amorphous 5:1:3 indium-gallium-zinc oxide, Zn atom (bonded to 4 O; 2.58 Å from the defect) at interstitial H (charge -1; as a hydroxyl; nearest metals Zn at 2.6 Å, In at 2.6 Å, Ga at 2.6 Å, Zn at 2.6 Å and Ga at 2.7 Å)
functional: r2SCAN
remark: not checked against measurements; a learned potential made the glass; it may ionize in a larger cell; metals trap two of the electrons, and in HSE06 such forms are almost never as stable as charge +1; includes a lasting rearrangement of the glass; without the cell's charged background, about 0.2 eV higher per unit of positive charge; with the core hole its sign may differ
initial-state Zn 1s binding-energy shift (relative to its element's mean in the defect-free film): 0.58 eV
initial-state Zn 1s binding-energy shift (relative to the same atom without the defect): 0.20 eV

tetragonal (P42/nmc) HfO2 with Sc on 3.12% of the cation sites and P on 3.12% of the cation sites, stress-free, one quasi-random Hf30ScPO64 cell
functional: r2SCAN+rVV10
remark: the cell is held, and may deform if free
mean Born effective charge of Sc: 3.98 e
mean Born effective charge of Hf: 5.25 e
mean Born effective charge of P: 4.09 e
mean Born effective charge of O: -2.59 e

a-InGaZnO (In:Ga:Zn = 2:1:1) with one O atom replaced by Cl, averaged over sites
functional: HISS
remark: a learned potential made the glass; not checked against measurements; the sites that gave a value needn't be typical
Fermi level, counted upwards from the conduction band minimum, at which the ion takes two electrons and parts into a neutral O vacancy and a distant ion (charge +1): 0.11 eV

interstitial Re in amorphous TaC, largest interstitial voids as initial sites, relaxed, arithmetic mean over sites
functional: RPBE on r2SCAN geometries
remark: the same calculation in r2SCAN missed its lab check; a learned potential made the glass; the glass settled further at some sites; an estimate, as the glass settled further at some sites; other atoms move most in some hops; single hops understate the barrier to diffusion
solution energy at the easiest hop's saddle (against bulk Re): 1.58 eV

indium gallium oxide (amorphous, 1 In per 1 Ga), O atom (neighbours Ga at 1.93 Å (which has 6 O), In at 2.09 Å (5 O), In at 2.12 Å (6 O)), sample 5, generated by quenching, no defect introduced, smeared by 1 eV, energy axis anchored to the peak position measured for ZnO
functional: r2SCAN with a full core hole
remark: such values missed their lab check; a learned potential made the glass
onset of the O K-edge absorption (where the cross-section reaches 0.25 Mb): 531.36 eV
centroid of the O K-edge absorption (over 528 to 548 eV): 538.35 eV
peak energy of the O K-edge absorption (1st of 2 peaks): 533.8 eV
peak energy of the O K-edge absorption (2nd of 2 peaks): 539.2 eV

rearranged form of bare monoclinic ZrO2(001), after adsorbing 2.8 HBr per nm², reaction HBr(g) → HBr(surface, split or whole), 1.07 nm² cell
functional: HSE06//r2SCAN+rVV10
remark: not checked against measurements; a rebuilt layer, which a real surface needn't reach
mean reaction energy (from zero up to this coverage): -1.75 eV
mean reaction energy (from 0.9 per nm² up to this coverage): -1.42 eV

three-coordinate B bonded to three Si atoms in place of a dangling-bond Si near the Si2N2O/Si(001) boundary, at a depth of 1.0 Å in the Si from interface 2
functional: HSE06
remark: one site in one model
net spin moment (charge state -1): 1 μB
length of the B atom's shortest bond, to Si (charge state -1): 2.046 Å
intrinsic atomic orbital (IAO) charge of the B atom (charge state -1): -0.69 e
largest Hirshfeld spin of one atom, on B (charge state -1): 0.43 μB

single Cd atom on S-deficient freestanding monolayer 1T-SnS2, one S atom removed from the top surface, adsorbed from below
functional: r2SCAN+rVV10
Bader charge of Cd: 0.88 e
shortest Cd-S distance: 2.37 Å

α-cristobalite SiO2(101) surface with 4.9 single silanol groups per nm², N atom (in C10H26MoN3O; bonded to 2 C and Mo) of the adsorbed product of the step O-Mo(NtBu)2(NMe2)* + H2O → O-Mo(NtBu)(NHtBu)(NMe2)(OH)* (earlier: Mo(NtBu)2(NMe2)2 binds at O-H and loses NMe2 as HNMe2), at a coverage of 0.61/nm²
functional: r2SCAN+rVV10
remark: the product may have lower forms
bond length N-C: 1.46 Å
bond length N-Mo: 1.93 Å
height above the adsorbate-free surface's top heavy atom: 1.8 Å

aqueous In-N scission with HF as the etching species (InF2(H2O)-NHIn(OH)2(H2O) cluster for InN), 3 extra explicit H2O, [etchant] = 1 M, incoming ligand coordinates to the metal first
functional: ωB97M-V/C-PCM//B3LYP-D4
remark: this method missed its lab check; includes the metal's uptake of water; the metal may hold too few waters; forms with a further bridge, which can be much lower, were left out
Gibbs energy of the reactant complex relative to the separated reactants (25 °C): -90.6 kJ/mol
Gibbs energy of the first transition state relative to the separated reactants (In-F forms, 25 °C): -70.4 kJ/mol
Gibbs energy of the intermediate relative to the separated reactants (with the bond whole and a new group other than water on the metal, 25 °C): -107.8 kJ/mol
Gibbs energy of the second transition state relative to the separated reactants (In-N breaks and 2 H transfers, 25 °C): -27.7 kJ/mol
Gibbs energy of the product complex relative to the separated reactants (25 °C): -119.4 kJ/mol

ligand-exchange pathway from GeCl3CH3 + Al(CH3)3 to GeCl2(CH3)2 + Al(CH3)2Cl in the gas phase
functional: transition-state theory with Eckart tunneling on ωB97M-V//ωB97X-D3(BJ)
remark: not checked against measurements
log10 of the reaction probability per collision (100 °C, high-pressure limit): -14.1
log10 of the reaction probability per collision (200 °C, high-pressure limit): -12.4
log10 of the reaction probability per collision (300 °C, high-pressure limit): -11.3
log10 of the reaction probability per collision (400 °C, high-pressure limit): -10.5

3C-SiC, Pt_Si defect, 3C polytype, charge 0, spin 1, about Cs symmetry, nucleus: Pt with 4 C at 2.04 to 2.05 Å, part of the defect and with the most spin
functional: DD-PBE0 on HSE06 geometries
remark: the ground state is unsure
net spin on the atom (in its Voronoi cell): 0.563 electrons